According to r²SCAN, NaYSn₂O₆ [P4/mmm, No. 123] has a formation energy per atom of -2.26 eV per atom.
According to r²SCAN, Pd3Cu2AgIn2 [R3m] has a formation energy per atom of -0.30 eV per atom.
According to r²SCAN, Cd₅BeS₃Se₃ [P3m1, No. 156] has a formation energy per atom of -0.76 eV per atom.
According to GGA-PBEsol, Cu₂TiS₃ [Cc, No. 9] has a formation energy per atom of -0.76 eV per atom.
According to r²SCAN, SrCoF6 [R-3m] has a formation energy per atom of -2.77 eV per atom.
According to HSE, Ru2CoPt4Cu [P4/mmm] (remark: doubtful: it includes the strain energy of another functional's geometry) has a formation energy per atom of -0.09 eV per atom.
At the MACE-MPA-0 (machine-learned potential) level, FeRuGa [Cm] (remark: not the ground state) shows a formation energy per atom of -0.12 eV per atom.
According to MACE-MPA-0 (machine-learned potential), Cu7PtIn [Imm2] has a formation energy per atom of -0.06 eV per atom.
According to optB88-vdW, La₂Ru₃CoGa₄ [P4̄m2, No. 115] (remark: doubtful: it includes the strain energy of another functional's geometry) has a formation energy per atom of -0.44 eV per atom.
According to PET-OMat-S (machine-learned potential), HT-TiPtGe [Pnma, No. 62] has a formation energy per atom of -0.78 eV per atom.
At the GGA-PBEsol level, a two-dimensional crystal of ordered SnSe₀.₇₅Te₀.₂₅ shows a formation energy per atom of -0.30 eV per atom.
At the vdW-DF-cx level, RhPdIn₂ [P4/mmm, No. 123] (P4/mmm (form 1) before relaxation) (remark: doubtful: it includes the strain energy of another functional's geometry) shows a formation energy per atom of -0.46 eV per atom.
At the r2SCAN+D3(BJ) level, C₁₀H₅ClF₂As₂OS [P1̄, No. 2] shows a formation energy per atom of -0.16 eV per atom.
At the SevenNet-0 (machine-learned potential) level, CeLi₂In [Fm3̄m, No. 225] shows a formation energy per atom of -0.21 eV per atom.
At the BEEF-vdW level, Bi2STe2 [P2/m] shows a formation energy per atom of -0.27 eV per atom.
At the optPBE-vdW level, Hf3Zr3PtNi [R3] shows a formation energy per atom of -0.31 eV per atom.